{"compound": "LaSiGeTaO8", "space_group": "I-4m2", "system": "-0.75% equibiaxial strain in (100)", "method": "DFT (PBEsol)", "remark": "doubtful", "me* [m0]": 1.99}